First-principles data

ordered Ta0.5Nb0.5C (P4/nmm, #129), (100) surface plane, d_slab = 6.3 Å by HSE06 (remark: doubtful: it includes the strain energy of another functional's geometry) => surface energy 3.48 J/m2
Sc2ZrN3 (scandium zirconium nitride) (P-3m1, #164), (10-10) surface plane, d_slab = 11.0 Å by r2SCAN => surface energy 2.84 J/m2
Heusler YCu2In (Fm-3m), (110) surface, 6.9 Å film by PET-OMat-S (machine-learned potential) => surface energy 1.11 J/m2
intermetallic Nb3Ag2 (I4/mmm, #139), (110) surface plane, d_slab = 7.1 Å by PET-MAD-S 1.6 (machine-learned potential) => surface energy 1.80 J/m2